Calculated properties

With r2SCAN, we obtain for a Ga atom (bonded to 5 O and 1 H; to 4 O without the defect; 2.14 Å from the defect) at interstitial H (charge -1; as H on metal; nearest metals In at 1.8 Å, Ga at 2.1 Å, Ga at 2.6 Å, Ga at 2.8 Å and Ga at 2.8 Å) in amorphous InGaZnO4 (cooled at 3 K/ps) (remark: not checked against measurements; a learned potential made the glass; usually not the lowest form at this charge; includes a lasting rearrangement of the glass; without the cell's charged background, about 0.2 eV higher per unit of positive charge; with the core hole its sign may differ) a Ga 1s XPS binding energy shift (initial-state approximation) referenced to the mean of all Ga sites in the defect-free film of -0.25 eV and a ΔEB(Ga 1s, initial state) with respect to the same site in the defect-free cell of -0.13 eV.
Calculations on a Ga atom (bonded to 4 O; 3.87 Å from the defect) at an O vacancy holding one H (charge -1; as H on metal; the missing O was bonded to 2 In and 2 Ga; nearest metals Ga at 1.9 Å, Ga at 2.4 Å, In at 2.5 Å, In at 2.6 Å and In at 2.7 Å) in amorphous ternary oxide containing indium and gallium in a mole ratio of 1 to 2 with r2SCAN (remark: not checked against measurements; a learned potential made the glass; metals trap two of the electrons, and in HSE06 such forms are almost never as stable as charge +1; without the cell's charged background, about 0.2 eV higher per unit of positive charge; with the core hole its sign may differ) yield a Ga 1s XPS binding energy shift (initial-state approximation) referenced to the mean of all Ga sites in the defect-free film of -0.05 eV and a ΔEB(Ga 1s, initial state) with respect to the same site in the defect-free cell of -0.07 eV.
Calculations on a Ga atom (bonded to 4 O; 2.39 Å from the defect) at interstitial H (charge +1; as a hydroxyl; nearest metals Ga at 2.4 Å, Ga at 2.5 Å, Ga at 2.7 Å, Ga at 3.1 Å and Ga at 3.3 Å) in Ga2O3 (amorphous) with r2SCAN (remark: not checked against measurements; a learned potential made the glass; includes a lasting rearrangement of the glass; without the cell's charged background, about 0.2 eV higher per unit of positive charge; with the core hole its sign may differ) yield a Ga 1s XPS binding energy shift (initial-state approximation) referenced to the mean of all Ga sites in the defect-free film of 0.06 eV and a ΔEB(Ga 1s, initial state) with respect to the same site in the defect-free cell of 0.23 eV.
Calculations on a Ga atom (bonded to 5 O; 3.65 Å from the defect) at interstitial H (charge -1; as a hydroxyl; nearest metals Zn at 2.4 Å, Zn at 2.4 Å, Zn at 2.5 Å, Ga at 2.8 Å and In at 3.0 Å) in amorphous In-Ga-Zn oxide (In:Ga:Zn = 1:1:2) with r2SCAN (remark: not checked against measurements; a learned potential made the glass; it may ionize in a larger cell; metals trap two of the electrons, and in HSE06 such forms are almost never as stable as charge +1; without the cell's charged background, about 0.2 eV higher per unit of positive charge; with the core hole its sign may differ) yield a Ga 1s XPS binding energy shift (initial-state approximation) referenced to the mean of all Ga sites in the defect-free film of -0.33 eV and a ΔEB(Ga 1s, initial state) with respect to the same site in the defect-free cell of 0.03 eV.
Calculations on a Ga atom (bonded to 4 O; 3.78 Å from the defect) at an O vacancy holding one H (charge -1; as H on metal; the missing O was bonded to 3 In and 1 Ga; nearest metals In at 1.7 Å, Ga at 2.2 Å, In at 2.2 Å, Ga at 2.5 Å and Ga at 3.5 Å) in amorphous ternary oxide containing indium and gallium in a mole ratio of 2 to 1 with r2SCAN (remark: not checked against measurements; a learned potential made the glass; metals trap two of the electrons, and in HSE06 such forms are almost never as stable as charge +1; without the cell's charged background, about 0.2 eV higher per unit of positive charge; with the core hole its sign may differ) yield a Ga 1s XPS binding energy shift (initial-state approximation) referenced to the mean of all Ga sites in the defect-free film of 0.00 eV and a ΔEB(Ga 1s, initial state) with respect to the same site in the defect-free cell of -0.31 eV.
Calculations on a Ga atom (with a share of the trapped electrons; neighbours O at 1.86, 1.90 and 1.97 Å; nearest metal Zn at 2.46 Å; 3.35 Å from the defect) at interstitial H (charge -1; as a hydroxyl; nearest metals Ga at 2.3 Å, Zn at 2.8 Å, Ga at 3.0 Å, Ga at 3.1 Å and Ga at 3.1 Å) in amorphous ternary oxide containing gallium and zinc in a mole ratio of 5 to 1 with r2SCAN (remark: not checked against measurements; a learned potential made the glass; metals trap two of the electrons, and in HSE06 such forms are almost never as stable as charge +1; without the cell's charged background, about 0.2 eV higher per unit of positive charge; with the core hole its sign may differ) yield a Ga 1s XPS binding energy shift (initial-state approximation) referenced to the mean of all Ga sites in the defect-free film of -0.37 eV and a ΔEB(Ga 1s, initial state) with respect to the same site in the defect-free cell of -0.68 eV.
With r2SCAN, we obtain for a Ga atom (bonded to 4 O; 3.53 Å from the defect) at an O vacancy holding one H (charge +1; as H on metal; the missing O was bonded to 2 In, 1 Ga and 1 Zn; nearest metals In at 2.1 Å, Zn at 2.2 Å, In at 2.2 Å, Ga at 2.4 Å and In at 3.6 Å) in amorphous mixed oxide of indium, gallium and zinc in the atomic proportions 10:1:1 (remark: not checked against measurements; a learned potential made the glass; without the cell's charged background, about 0.2 eV higher per unit of positive charge; with the core hole its sign may differ) a Ga 1s XPS binding energy shift (initial-state approximation) referenced to the mean of all Ga sites in the defect-free film of -0.07 eV and a ΔEB(Ga 1s, initial state) with respect to the same site in the defect-free cell of 0.05 eV.
With r2SCAN, we obtain for a Ga atom (bonded to 4 O; 3.75 Å from the defect) at an O vacancy holding one H (charge -1; as H on metal; the missing O was bonded to 2 In and 2 Zn; nearest metals In at 2.1 Å, Zn at 2.2 Å, Zn at 2.3 Å, In at 2.4 Å and In at 2.8 Å) in amorphous mixed oxide of indium, gallium and zinc in the atomic proportions 4:2:3 (remark: not checked against measurements; a learned potential made the glass; it may ionize in a larger cell; metals trap two of the electrons, and in HSE06 such forms are almost never as stable as charge +1; without the cell's charged background, about 0.2 eV higher per unit of positive charge; with the core hole its sign may differ) a Ga 1s XPS binding energy shift (initial-state approximation) referenced to the mean of all Ga sites in the defect-free film of -0.16 eV and a ΔEB(Ga 1s, initial state) with respect to the same site in the defect-free cell of -0.06 eV.
Calculations on a Ga atom (bonded to 4 O; 3.76 Å from the defect) at interstitial H (charge +1; as a hydroxyl; nearest metals Ga at 2.4 Å, In at 2.7 Å, In at 2.8 Å, Ga at 3.1 Å and Ga at 3.3 Å) in amorphous ternary oxide containing indium and gallium in a mole ratio of 1 to 1 with r2SCAN (remark: not checked against measurements; a learned potential made the glass; without the cell's charged background, about 0.2 eV higher per unit of positive charge; with the core hole its sign may differ) yield a Ga 1s XPS binding energy shift (initial-state approximation) referenced to the mean of all Ga sites in the defect-free film of 0.13 eV and a ΔEB(Ga 1s, initial state) with respect to the same site in the defect-free cell of 0.14 eV.